With PBE, we obtain for AlHo$_{2}$Si$_{2}$ in Immm, #71 a bulk modulus of 91 GPa.
Calculations on CaSi5P5F2 in P-3m1 with r2SCAN+rVV10 yield a bulk modulus of 43 GPa.
Calculations on TlNaS in P2$_{1}$/m, #11 with r2SCAN+rVV10 yield a bulk modulus of 27 GPa.
Calculations on SmIr in Pm-3m with PBE yield a bulk modulus of 121 GPa.